Calculated properties

## K3CrO8 [I-42m]
AM05 results
magnetic moment per atom: 0.08 μB/atom

## tetragonal CoNi4 [I4/m, No. 87]
PBEsol results
magnetic moment per atom: 0.82 μB/atom

## tetragonal RuFe2ZnC [P4/mmm, No. 123], +3.6% strain applied along the [001] axis
r2SCAN results
magnetic moment per atom: 0.88 μB/atom

## rhombohedral La6IrO12 [R-3, No. 148], +3% biaxial strain parallel to (0001)
HSE06 results
magnetic moment per atom: 0.16 μB/atom

## tetragonal FeSbO4 [I4_1md, No. 109], +1.2% biaxial strain parallel to (001)
r2SCAN results
magnetic moment per atom: 0.00 μB/atom

## orthorhombic V2SSe3 [Pmn2_1, No. 31], in the unit cell of Sn2SSe3
rev-vdW-DF2 results
magnetic moment per atom: 0.37 μB/atom

## C10H2CuF12O4 [P-1], at 1 GPa
r2SCAN+D3(BJ) results
magnetic moment per atom: 0.03 μB/atom

## orthorhombic LiMgFeO3 [Imm2, No. 44], -0.75% strain applied along the [001] axis
r2SCAN results
magnetic moment per atom: 0.00 μB/atom

## tetragonal Y2Co4Si3P [P4mm, No. 99], ferromagnetic (101) planes stacked antiferromagnetically
PBEsol results
magnetic moment per atom: 0.00 μB/atom

## trigonal BaNiO2 [P3_121, No. 152], all spins aligned parallel
PBEsol results
remark: doubtful
magnetic moment per atom: 0.50 μB/atom

## CrCu4 [P-1]
r2SCAN results
remark: not the ground state
magnetic moment per atom: 0.00 μB/atom

## MgMnSe2 [P-4m2]
TASK results
magnetic moment per atom: 1.25 μB/atom

## trigonal Fe7Pd3 [P3m1, No. 156], in the unit cell of Fe7Co3
vdW-DF2 results
magnetic moment per atom: 1.83 μB/atom

## triclinic ReTe2Cl12 [P-1, No. 2], +2.4% strain applied along the [001] axis
B1WC results
magnetic moment per atom: 0.20 μB/atom

## trigonal V2Ti4C3N3 [P3m1, No. 156]
PBEsol results
remark: doubtful: two programs disagree under PBEsol
magnetic moment per atom: 0.14 μB/atom

## Fe14AlSn [Cmmm]
PBEsol results
magnetic moment per atom: 1.86 μB/atom

## D019 Fe3Ge [P6_3/mmc, No. 194]
PBEsol results
magnetic moment per atom: 1.54 μB/atom
experiment: saturation moment per atom 1.65 μB (Ni3Sn type (D019), extrapolated to 0 K)

## triclinic C12H8Br2CuN4 [P-1, No. 2]
rVV10 results
magnetic moment per atom: 0.04 μB/atom

## NaVS2 [R3m], -2% uniaxial strain along [11-20]
PBEsol results
remark: not the ground state
magnetic moment per atom: 0.50 μB/atom

## LaMnSbO6 [P312]
LMBJ results
magnetic moment per atom: 0.33 μB/atom

## trigonal BaMnOsO6 [P312, No. 149], (0001)-plane biaxial strain: -4.5%, cell clamped out of plane
r2SCAN-L results
magnetic moment per atom: 0.56 μB/atom

## trigonal Li2VF6 [P-31m, No. 162]
mTASK results
magnetic moment per atom: 0.11 μB/atom

## Fe2Co3Ga [C2/m]
r2SCAN results
magnetic moment per atom: 1.74 μB/atom

## post-perovskite Fe2O3 [Cmcm]
PBEsol results
magnetic moment per atom: 1.19 μB/atom
experiment: Fe2O3 (γ, defect spinel, Fd-3m): saturation moment per atom 0.5 μB

## ScIrCoGe [F-43m], at 15 GPa
r2SCAN results
magnetic moment per atom: 0.25 μB/atom

## Co2Ni2Cu3 [Imm2], at 16 GPa
LDA results
magnetic moment per atom: 0.54 μB/atom

## hexagonal YCo3Ni2 [P6/mmm, No. 191], 120° magnetic order
LDA results
magnetic moment per atom: 0.00 μB/atom

## triclinic Co9AgCu2 [P-1, No. 2], -0.5% biaxial strain parallel to (001)
HSE06 results
magnetic moment per atom: 1.50 μB/atom

## orthorhombic Rh4Ni2Pd3 [Immm, No. 71]
r2SCAN results
magnetic moment per atom: 0.79 μB/atom

## monoclinic PbLaFeSnO6 [Pc, No. 7]
CAM-B3LYP results
remark: not the ground state
magnetic moment per atom: 0.50 μB/atom

## orthorhombic LiNi2 [Imma, No. 74]
PBEsol results
magnetic moment per atom: 0.26 μB/atom

## orthorhombic Ti3Co5Al4 [Pmm2, No. 25], +4.5% biaxial strain parallel to (010)
PBEsol results
magnetic moment per atom: 0.01 μB/atom